compound; symmetry; theory; result
As1 Mn2 O7 P1; Cm; r2SCAN+U; "zz component of the Mn electric-field-gradient tensor in its principal axis system -3.70 ×10²¹ V/m²; quadrupole asymmetry parameter for manganese 0.96; magnitude of the Mn quadrupole coupling constant 29.6 MHz; Mn NQR frequency ν_NQR (highest line) 7.87 MHz; zz component of the As electric-field-gradient tensor in its principal axis system 17.9 ×10²¹ V/m²; quadrupole asymmetry parameter for arsenic 0.06"
Ag1 Au1 C4 N4; P2/c; r²SCAN; "zz component of the Ag electric-field-gradient tensor in its principal axis system -8.19 ×10²¹ V/m²; quadrupole asymmetry parameter for silver 0.50"